DFT results

| Compound | Space group | Case | Method | Remark | Result |
|---|---|---|---|---|---|
| B2 TaRu | Pm3̄m | - | r2SCAN | - | density of states within about 0.2 eV of the Fermi level 1.518 states/eV per atom; mean Fermi velocity 3.471 10⁵ m/s |
| UFeGa | P6̄2m | +2.4% uniaxial strain along [0001] | AM05 | - | density of states within about 0.2 eV of the Fermi level 1.721 states/eV per atom; spin polarisation near the Fermi level 23.79 %; largest spin moment on one atom 0.654 μB |
| Au5Ag4Bi | P3m1 | - | r2SCAN+SOC | - | density of states within about 0.2 eV of the Fermi level 0.292 states/eV per atom |
| TiZnAl | P63/mmc | - | r2SCAN | - | density of states within about 0.2 eV of the Fermi level 0.357 states/eV per atom |
| Y₂AsBi | P4/mmm | - | LDA (VWN)+SOC | - | density of states within about 0.2 eV of the Fermi level 0.120 states/eV per atom |
| Ti₃Rh₂Cu₂Al | Pmm2 | +2.4% biaxial strain in the (001) plane, other dimensions held | LDA | - | density of states within about 0.2 eV of the Fermi level 0.955 states/eV per atom |
| Ta3Ti2W3 | Immm | - | WC | - | density of states within about 0.2 eV of the Fermi level 1.083 states/eV per atom |
| Au₂Ga | Fm3̄m | - | OFR2 | - | density of states within about 0.2 eV of the Fermi level 0.348 states/eV per atom; mean Fermi velocity 12.65 10⁵ m/s |
| Ti3Al7 | C2/m | - | PBEsol | - | density of states within about 0.2 eV of the Fermi level 0.479 states/eV per atom |
| Co₂Te | Cmcm | - | r2SCAN+rVV10 | - | density of states within about 0.2 eV of the Fermi level 0.736 states/eV per atom; spin polarisation near the Fermi level -32.97 %; largest spin moment on one atom 1.731 μB |
| Sc2MnNi2 | Immm | - | SCAN | not the ground state | density of states within about 0.2 eV of the Fermi level 0.733 states/eV per atom; spin polarisation near the Fermi level -7.44 %; largest spin moment on one atom 3.805 μB |
| Hf5Mn4Cu | P4/mmm | -1.2% uniaxial strain along [110] | SOGGA | - | density of states within about 0.2 eV of the Fermi level 1.064 states/eV per atom; spin polarisation near the Fermi level -37.58 %; largest spin moment on one atom 0.914 μB |